Simulation summary

DFT-r2SCAN run on W_Ga + H near the interface of amorphous HfO2 on amorphous InGa3Zn2O8, at a depth of 1.5 Å in amorphous InGa3Zn2O8 from interface 1 (remark: one site in one model; includes a wider rearrangement of the stack; binding against interstitial H probably comes from the glass's unlike sites, not an attraction; not checked against measurements) finished: binding energy relative to interstitial H 4.9 Å into amorphous InGa3Zn2O8, bound positive, midgap Fermi level of amorphous InGa3Zn2O8 = 0.88 eV